{"formula": "Ag4Hg2Sn2SeS3Te4", "sg": "#8", "xc": "PBEsol", "shortest distance from Ag to its first shell of neighbours [Å]": 2.477, "longest distance from Ag to its first shell of neighbours [Å]": 2.770}
{"formula": "TaNb10", "sg": "#12", "case": "+1.5% (001) biaxial strain", "xc": "PBEsol", "volume [Å³/atom]": 17.6}
{"formula": "InSeS", "sg": "#14", "xc": "r2SCAN", "volume [Å³/atom]": 26.5}
{"formula": "C18H16Cl2N4O2Se2", "sg": "P-1", "xc": "rev-vdW-DF2", "calculated smallest direct gap [eV]": 2.002}